Calculated properties

Calculations on LaPt4Ga6 (P-6m2) with r²SCAN yield a bulk modulus of 144 GPa.
Calculations on ordered Mg<sub>0.75</sub>Hg<sub>0.25</sub>Se (Pmn2<sub>1</sub>, orthorhombic) with B1WC yield a theoretical max. energy gap near E<sub>F</sub> of 2.477 eV and a theoretical ε(lowest unoccupied) − ε(highest occupied) of 2.477 eV.
With rVV10, we obtain for a 2D sheet of ReSeTe (P-1, triclinic) (1L) a hole eff. mass (directional harmonic avg.) of 0.753 m₀.
With r²SCAN, we obtain for the (0001) surface plane of V<sub>3</sub>C<sub>2</sub> (R-3c, rhombohedral) (film 4.6 angstroms in thickness) a mean density of states in a window of roughly ±0.2 eV centred on E<sub>F</sub> of 0.608 states/eV per atom.
Calculations on FeCoPd<sub>2</sub>P<sub>2</sub> (P-4m2, tetragonal) with r2SCAN+SOC yield a mean density of states in a window of roughly ±0.4 eV centred on E<sub>F</sub> of 0.543 states/eV per atom.
Calculations on the (100) surface of Sc2Ti2Sn2O (I4/mmm) (6.2 Å film) with r²SCAN yield a surface energy σ of 1.45 J m⁻².
Calculations on the (001) surface plane of ScTi<sub>3</sub> (Cmcm, orthorhombic) (film 7.0 angstroms in thickness) with r²SCAN yield an average nearest-neighbor distance of 2.755 Å, a film thickness measured between the outermost atomic centers of 5.331 Å and a shortest interatomic distance of 2.626 Å.
With vdW-DF-C09, we obtain for D022 VPt<sub>3</sub> (I4/mmm, tetragonal) a mean density of states in a window of roughly ±0.4 eV centred on E<sub>F</sub> of 0.930 states/eV per atom, a spin polarization ratio near the Fermi energy of 19.21 % and a maximum atom-resolved spin moment of 0.556 Bohr magnetons. Experimentally, VPt3 (phase not stated) has an ordered moment of 1 μB (for V, 1.7 K, atomically ordered).
With r2SCAN+rVV10, we obtain for a sheet of orthorhombic SiP2 (Pnma) (3 layers) a cleavage energy E<sub>cl</sub> of 0.34 J m⁻².
Calculations on HfZrSn<sub>2</sub>Se<sub>8</sub> (P-1, triclinic) with vdW-DF-C09 yield a formation enthalpy of -0.83 eV per atom.
Calculations on the (100) surface plane of Ge<sub>2</sub>C (I-4m2, tetragonal) (film 5.2 angstroms in thickness) with r²SCAN yield a mean density of states in a window of roughly ±0.2 eV centred on E<sub>F</sub> of 0.520 states/eV per atom.
Calculations on ordered Hg<sub>0.4</sub>Zn<sub>0.6</sub>S (Cm, monoclinic) with r²SCAN yield a theoretical max. energy gap near E<sub>F</sub> of 1.122 eV and a theoretical ε(lowest unoccupied) − ε(highest occupied) of 1.122 eV.
Calculations on Nb<sub>6</sub>FeSn (Pm-3, cubic) with r²SCAN yield a mean density of states in a window of roughly ±0.4 eV centred on E<sub>F</sub> of 0.983 states/eV per atom.
Calculations on Bi substituting for Te (site 4 of 4) in Ga8Te4SeS3 (Pm) (1 in 8) with PBEsol+D3(BJ) (remark: doubtful: it includes the strain energy of another functional's geometry) yield a substitution energy E<sub>sub</sub> of 1.19 eV.
Calculations on Ag3VTe4 (P-43m) with PBEsol yield a polycrystalline shear modulus in the Voigt-Reuss-Hill approximation of 8.63 GPa, a Young's modulus (Voigt–Reuss–Hill average) of 22.83 GPa, an elastic stiffness c11 of 38.30 GPa and an elastic stiffness c12 of 13.21 GPa.
Calculations on a (0001)-cut slab of Mn<sub>2</sub>Ga<sub>2</sub>Si (thickness ≈ 10 Å, indices referred to the ordered cell, Pb substituted for the outermost Ga) with HSEsol (remark: doubtful) yield a workfunction of 3.98 eV.